{"formula": "monoclinic Pb3In2Cl8", "sg": "C2/m", "xc": "r2SCAN+rVV10", "effective mass of holes in a direction inclined at 16° to [101] [m0]": 0.48, "effective mass of holes in a direction inclined at 20° to [10−1] [m0]": 0.87, "hole mass along the b-axis [m0]": 2.1}
{"formula": "K3USb2Se6", "sg": "C2/m", "xc": "r2SCAN+rVV10", "hole mass along the b-axis [m0]": 30, "hole effective mass along the a axis [m0]": 36}
{"formula": "AgCuF5", "sg": "P-1", "xc": "DFT (r2SCAN)", "effective mass of holes in a direction inclined at 4° to [01−1] [m0]": 0.32, "effective mass of holes in a direction inclined at 8° to [011] [m0]": 2.5, "hole effective mass at 8 degrees from the direction perpendicular to the bc plane [m0]": 14}
{"formula": "Bi2Mo3O12", "sg": "P21/c", "xc": "DFT (r2SCAN)", "hole effective mass at 2 degrees from the crystallographic a direction [m0]": 1.3, "hole mass 2° off the ab-plane normal [m0]": 2.1, "hole mass along the b-axis [m0]": 4.7}
{"formula": "rhombohedral CaSn2I6", "sg": "R-3m", "xc": "r2SCAN+rVV10", "effective mass of holes in the a–b plane [m0]": 3.2, "hole effective mass along [001] [m0]": 4.2}
{"formula": "orthorhombic Na3Eu2(BO3)3", "sg": "Amm2", "xc": "DFT (r2SCAN)", "hole effective mass along [001] [m0]": 8.3, "hole effective mass along the a axis [m0]": 9.3}
{"formula": "monoclinic SrYAgTe3", "sg": "P2_1/m", "xc": "r2SCAN+rVV10", "hole mass along the b-axis [m0]": 0.24, "hole effective mass at 16 degrees from the direction perpendicular to the bc plane [m0]": 1.3, "m_h at 16° to [001] [m0]": 4.4}
{"formula": "orthorhombic CaRh2O4", "sg": "Pnma", "xc": "DFT (r2SCAN)", "hole mass along the b-axis [m0]": 4.2, "hole effective mass along [001] [m0]": 10, "hole effective mass along the a axis [m0]": 19}
{"formula": "monoclinic Ba2MgAs2", "sg": "P2_1/c", "xc": "r2SCAN+rVV10", "effective mass of holes in a direction inclined at 8° to [101] [m0]": 1.0, "hole mass along the b-axis [m0]": 1.8, "effective mass of holes in a direction inclined at 18° to [10−1] [m0]": 3.1}
{"formula": "Ba3Ca3As4P2", "sg": "P-62m", "xc": "r2SCAN+rVV10", "effective mass of holes in the a–b plane [m0]": 0.96, "hole effective mass along [001] [m0]": 0.48}
{"formula": "monoclinic Na3Ag3CuF8", "sg": "C2/m", "xc": "DFT (r2SCAN)", "hole mass 21° off the ab-plane normal [m0]": 10, "hole mass along the b-axis [m0]": 33}
{"formula": "triclinic Li5Ca9(BO3)7F2", "sg": "P1", "xc": "DFT (r2SCAN)", "m_h* (13° from b) [m0]": 2.1, "hole mass 13° off the ab-plane normal [m0]": 2.3, "hole effective mass at 3 degrees from the direction perpendicular to the bc plane [m0]": 8.2}
{"formula": "monoclinic Cs4HI2Br", "sg": "P2/m", "xc": "r2SCAN+rVV10", "hole mass along the b-axis [m0]": 6.3, "effective mass of holes in a direction inclined at 2° to [10−1] [m0]": 16, "effective mass of holes in a direction inclined at 2° to [101] [m0]": 34}
{"formula": "triclinic C6H7NO6S2", "sg": "P-1", "xc": "r2SCAN+rVV10", "effective mass of holes in a direction inclined at 8° to [111] [m0]": 7.2, "effective mass of holes in a direction inclined at 5° to [10−1] [m0]": 29}
{"formula": "monoclinic MnGaSe3", "sg": "C2/m", "xc": "r2SCAN+rVV10", "effective mass of holes in a direction inclined at 15° to [10−1] [m0]": 0.39, "[101] hole mass [m0]": 1.4, "hole mass along the b-axis [m0]": 3.7}
{"formula": "orthorhombic Ba2La2Mn4O11", "sg": "Cmmm", "xc": "r2SCAN+U", "hole effective mass along the a axis [m0]": 0.27, "hole effective mass along [001] [m0]": 4.9}
{"formula": "Ca3CdCl8", "sg": "R-3m", "xc": "r2SCAN+rVV10", "effective mass of holes in the a–b plane [m0]": 4.9, "hole effective mass along [001] [m0]": 1.4}
{"formula": "trigonal BaThV2O8", "sg": "P-3m1", "xc": "DFT (r2SCAN)", "effective mass of holes in the a–b plane [m0]": 2.1, "hole effective mass along [001] [m0]": 38}
{"formula": "monoclinic HgCd4Cl8", "sg": "C2/m", "xc": "r2SCAN+rVV10", "hole mass along the b-axis [m0]": 0.61, "hole mass 4° off the ab-plane normal [m0]": 28}
{"formula": "monoclinic Cs3Ac2NpTe6", "sg": "C2/m", "xc": "r2SCAN+rVV10", "hole effective mass at 6 degrees from the crystallographic a direction [m0]": 1.1, "hole mass along the b-axis [m0]": 2.0, "hole mass 6° off the ab-plane normal [m0]": 5.7}
{"formula": "monoclinic SrSbO3", "sg": "P2_1/c", "xc": "DFT (r2SCAN)", "hole mass along the b-axis [m0]": 0.69, "hole effective mass along the a axis [m0]": 0.86, "hole effective mass m_h* normal to the (001) plane [m0]": 2.5}
{"formula": "monoclinic C5H8O7P2S2", "sg": "C2/c", "xc": "r2SCAN+rVV10", "m_h at 3° to [001] [m0]": 1.6, "hole effective mass at 3 degrees from the direction perpendicular to the bc plane [m0]": 4.2, "hole mass along the b-axis [m0]": 12}
{"formula": "orthorhombic CsCuPaSe3", "sg": "Cmcm", "xc": "r2SCAN+rVV10", "hole effective mass along the a axis [m0]": 26}
{"formula": "tetragonal ZnIn2GeN4", "sg": "I-42m", "xc": "DFT (r2SCAN)", "effective mass of holes in the a–b plane [m0]": 1.1, "hole effective mass along [001] [m0]": 0.94}
{"formula": "triclinic C11H9BrN2O2", "sg": "P-1", "xc": "r2SCAN+rVV10", "effective mass of holes in a direction inclined at 25° to [101] [m0]": 3.0, "effective mass of holes in a direction inclined at 28° to [11−1] [m0]": 7.9, "m_h* (16° from b) [m0]": 17}
{"formula": "triclinic C17H12ClN3O5", "sg": "P-1", "xc": "r2SCAN+rVV10", "hole effective mass at 23 degrees from the direction perpendicular to the bc plane [m0]": 3.3, "effective mass of holes in a direction inclined at 4° to [1−1−1] [m0]": 27}
{"formula": "KHg2SeBr8", "sg": "P-1", "xc": "r2SCAN+rVV10", "effective mass of holes in a direction inclined at 17° to [110] [m0]": 0.87, "effective mass of holes in a direction inclined at 24° to [1−11] [m0]": 4.9, "hole mass 12° off the ab-plane normal [m0]": 16}
{"formula": "monoclinic K3Fe(CN)6 (red prussiate of potash)", "sg": "P2_1/c", "xc": "DFT (r2SCAN)", "hole effective mass along the a axis [m0]": 42}
{"formula": "orthorhombic NaWSbO6", "sg": "Imma", "xc": "DFT (r2SCAN)", "hole mass along the b-axis [m0]": 1.9, "hole effective mass along [001] [m0]": 5.0, "hole effective mass along the a axis [m0]": 8.1}
{"formula": "rhombohedral Ba3La4O9", "sg": "R3", "xc": "DFT (r2SCAN)", "effective mass of holes in the a–b plane [m0]": 3.4, "hole effective mass along [001] [m0]": 4.5}
{"formula": "rhombohedral AcSI", "sg": "R-3m", "xc": "r2SCAN+rVV10", "effective mass of holes in the a–b plane [m0]": 2.0, "hole effective mass along [001] [m0]": 0.91}
{"formula": "monoclinic MnGeCl4", "sg": "C2/m", "xc": "r2SCAN+U+rVV10", "hole mass 3° off the ab-plane normal [m0]": 1.4, "hole mass along the b-axis [m0]": 2.0, "hole effective mass at 3 degrees from the crystallographic a direction [m0]": 3.8}